| Crystal | Symmetry | Method | Result |
|---|---|---|---|
| CaZn10Al2 | Fmmm | DFT-r2SCAN | average partial charge on calcium by Bader partitioning 1.34 e; average partial charge on zinc by Bader partitioning -0.27 e; average partial charge on aluminum by Bader partitioning 0.68 e |
| Ag3ZnGa12 | P4/mmm | DFT-r2SCAN | imaginary part of the interband dielectric function at 3 eV 6.7; imaginary part of the interband dielectric function at 5 eV 2.1 |